Computed values

According to HSE06, wurtzite Zn0.67Mg0.33O with Se on 4.17% of the anion sites (stress-free, one quasi-random Zn32Mg16O46Se2 cell) (remark: not checked against measurements) has a κ<sub>⊥</sub> (static, perpendicular to c, fixed strain) of 7.37 and a static dielectric tensor component ε<sub>33</sub> at fixed strain of 8.56.
At the PBEsol level, gallium-doped wurtzite Zn<sub>0.67</sub>Mg<sub>0.33</sub>O (8.33% of the cation sites) with 4.17% compensating cation vacancies (stress-free, one quasi-random Zn26Mg16Ga4O48 cell) (remark: not checked against measurements) shows a κ<sub>⊥</sub> (static, perpendicular to c, fixed strain) of 8.12 and a static dielectric tensor component ε<sub>33</sub> at fixed strain of 9.88.